{"compound": "a-TiO2 (4.1 OH/nm²)", "system": "bis(cyclopentadienyl)dimethylhafnium adsorbed, 1.46 nm² supercell", "method": "transition-state theory on HSE06-D3(BJ)//r2SCAN+rVV10", "remark": "not checked against measurements; one patch of a glass that a learned potential made", "k_B T² d ln k_des/dT for molecular desorption at 250 °C [eV]": 1.25, "log10 of the rate coefficient for molecular desorption in s⁻¹ at 150 °C": 3.2, "log10 of the rate coefficient for molecular desorption in s⁻¹ at 250 °C": 6.0, "log10 of the rate coefficient for molecular desorption in s⁻¹ at 350 °C": 8.0, "log10 of the rate coefficient for molecular desorption in s⁻¹ at 450 °C": 9.3}
{"compound": "amorphous Si3N4 with surface densities of 4.3 NH2 and 4.3 NH per nm²", "system": "tricarbonyl(cycloheptatriene)molybdenum adsorbed on a full inhibitor layer of acetic acid (bound by AcOH + NH2* → C2H3O2* + NH3; 4.3 per nm²), 1.16 nm² supercell", "method": "transition-state theory on HSE06-D3(BJ)//r2SCAN+rVV10", "remark": "not checked against measurements; one patch of a glass that a learned potential made; the slab has a lower form; with estimated vibrations", "k_B T² d ln k_des/dT for molecular desorption at 250 °C [eV]": 0.77, "log10 of the rate coefficient for molecular desorption in s⁻¹ at 150 °C": 8.8, "log10 of the rate coefficient for molecular desorption in s⁻¹ at 250 °C": 10.5, "log10 of the rate coefficient for molecular desorption in s⁻¹ at 350 °C": 11.7}
{"compound": "a-SiO2 (4.1 OH/nm²)", "system": "dichlorobis(cyclopentadienyl)hafnium adsorbed on a full inhibitor layer of (dimethylamino)trimethylsilane (bound by SiMe3(NMe2) + H* → SiC3H9* + C2H7N; 2.8 per nm²), 1.45 nm² supercell", "method": "transition-state theory on r2SCAN+rVV10", "remark": "not checked against measurements; one patch of a glass that a learned potential made; the slab has a lower form; with estimated vibrations", "k_B T² d ln k_des/dT for molecular desorption at 250 °C [eV]": 0.52, "lg(A/s⁻¹) for desorption of the undissociated molecule, T = 250 °C": 17.6, "log10 of the rate coefficient for molecular desorption in s⁻¹ at 150 °C": 11.5, "log10 of the rate coefficient for molecular desorption in s⁻¹ at 250 °C": 12.7}
{"compound": "bare Co(0001)", "system": "bis(cyclopentadienyl)cobalt adsorbed on a full inhibitor layer of (dimethylamino)trimethylsilane (bound by SiMe3(NMe2) → SiC5H14N* + ½ H2; 2.0 per nm²), less one molecule per cell,, 1.47 nm² cell", "method": "transition-state theory on optB88-vdW//r2SCAN+rVV10", "remark": "not checked against measurements; with estimated vibrations", "k_B T² d ln k_des/dT for molecular desorption at 250 °C [eV]": 1.25, "log10 of the rate coefficient for molecular desorption in s⁻¹ at 150 °C": 1.6, "log10 of the rate coefficient for molecular desorption in s⁻¹ at 250 °C": 4.5, "log10 of the rate coefficient for molecular desorption in s⁻¹ at 350 °C": 6.4}
{"compound": "bare W(110)", "system": "Mo(CO)6 adsorbed on a full inhibitor layer of hexanethiol (bound by HexSH → C6H13S* + ½ H2; 6.1 per nm²), less one molecule per cell,, 1.48 nm² cell", "method": "transition-state theory on r2SCAN+rVV10", "remark": "not checked against measurements; the reference layer relaxed to a lower form; with estimated vibrations", "k_B T² d ln k_des/dT for molecular desorption at 250 °C [eV]": 0.38, "lg(A/s⁻¹) for desorption of the undissociated molecule, T = 250 °C": 16.4, "log10 of the rate coefficient for molecular desorption in s⁻¹ at 150 °C": 11.9, "log10 of the rate coefficient for molecular desorption in s⁻¹ at 250 °C": 12.8}
{"compound": "bare Ru(0001)", "system": "bis(cyclopentadienyl)ruthenium adsorbed on a full inhibitor layer of butanal (bound by butanal → C4H7O* + ½ H2; 3.8 per nm²), less one molecule per cell,, 1.57 nm² cell", "method": "transition-state theory on optB88-vdW//r2SCAN+rVV10", "remark": "not checked against measurements; with estimated vibrations", "k_B T² d ln k_des/dT for molecular desorption at 250 °C [eV]": 0.91, "log10 of the rate coefficient for molecular desorption in s⁻¹ at 150 °C": 5.4, "log10 of the rate coefficient for molecular desorption in s⁻¹ at 250 °C": 7.5, "log10 of the rate coefficient for molecular desorption in s⁻¹ at 350 °C": 8.9}
{"compound": "pristine Cu(111)", "system": "2,2,6,6-tetramethyl-3,5-heptanedione (enol) adsorbed, 1.48 nm² supercell", "method": "transition-state theory on r2SCAN+rVV10", "k_B T² d ln k_des/dT for molecular desorption at 250 °C [eV]": 0.95, "lg(A/s⁻¹) for desorption of the undissociated molecule, T = 250 °C": 17.1, "log10 of the rate coefficient for molecular desorption in s⁻¹ at 150 °C": 5.8, "log10 of the rate coefficient for molecular desorption in s⁻¹ at 250 °C": 8.0, "log10 of the rate coefficient for molecular desorption in s⁻¹ at 350 °C": 9.5, "log10 of the rate coefficient for molecular desorption in s⁻¹ at 450 °C": 10.5}
{"compound": "Si(100)-(2×1):OH,H (one pair per dimer, OH confined to one side of the dimer row)", "system": "bis(ethylcyclopentadienyl)ruthenium adsorbed on a full inhibitor layer of (dimethylamino)trimethylsilane (bound by SiMe3(NMe2) + H* → SiC3H9* + C2H7N; 3.4 per nm²), less one molecule per cell,, 1.18 nm² supercell", "method": "transition-state theory on optB88-vdW//r2SCAN+rVV10", "remark": "not checked against measurements; with estimated vibrations", "k_B T² d ln k_des/dT for molecular desorption at 250 °C [eV]": 1.15, "log10 of the rate coefficient for molecular desorption in s⁻¹ at 150 °C": 4.6, "log10 of the rate coefficient for molecular desorption in s⁻¹ at 250 °C": 7.2, "log10 of the rate coefficient for molecular desorption in s⁻¹ at 350 °C": 9.0}